Calculated properties

At the RPBE level, a near-interface Ga dangling bond with three N back-bonds at SiO2 on both polar faces of GaN (0.7 Å into the GaN from interface 1, the Ga face, (0001), of GaN against SiO2, total charge 0, reaction: among the atoms of Ga-H + H′2, a step that breaks Ga-O, Ga-H and H-H and forms Ga-H and H-H) (remark: one path at one site in one model; a more direct path may be much lower; not checked against measurements) shows an energy of the transition state relative to the neutral passivated site alone and H2 in the gas of 1.18 eV. At the RPBE level, a near-interface Ga dangling bond with three N back-bonds at SiO2 on both polar faces of Al0.25Ga0.75N (0.6 Å into the Al0.25Ga0.75N from interface 1, the metal face, (0001), of Al0.25Ga0.75N against SiO2, total charge 0, reaction: among the atoms of Ga-H + H′2, a step that breaks Ga-H and H-H and forms Ga-O and H-H) (remark: one path at one site in one model; a more direct path may be much lower; the H2 is bound to the site; not checked against measurements) shows an energy of the transition state relative to the neutral passivated site alone and H2 in the gas of 0.63 eV.